Computed values

formula; symmetry; theory; result; experimental value
CsHgBr; P6₃/mmc; HSE; calculated bandgap energy 2.87 eV; -
S8O; Cm; r2SCAN+D4; "density 1.98 g/cm3; signed distance to the hull of all other phases (positive above) 74 meV/atom"; S8O (Pca21): density = 2.13 g/cm³
La₂AlO₃N; Cmcm; r²SCAN; "density 6.69 g/cm3; signed distance to the hull of all other phases (positive above) 54 meV/atom; cohesive energy E_c 6.58 eV atom⁻¹"; -
Rb3VSe4; I-43m; GGA-PBE; formation energy from the elements -1.03 eV atom⁻¹; -